First-principles data

cubic AlIr [Pm-3m, no. 221], F randomly substituted for Ir, 11.8 per 100 lattice sites, or 24% of the Ir sites by DFT (PBEsol) (remark: the lattice partly rebuilt itself on relaxing; not fully relaxed) => typical spacing from one fluorine atom to the closest other fluorine atom 2.33 Å, typical dNN(F→Ir) 2.91 Å, typical dNN(F→Al) 1.90 Å, typical spacing from one iridium atom to the closest other iridium atom 2.92 Å, typical dNN(Ir→Al) 2.53 Å, typical spacing from one aluminum atom to the closest other aluminum atom 2.86 Å